Calculated properties

Fr3Mn2O8 (R-3m, No. 166) | r2SCAN | Curie transition temperature 42 K | MFA critical temperature T_c 57 K | Weiss temperature 57 K | energy span of the magnon dispersion 95 meV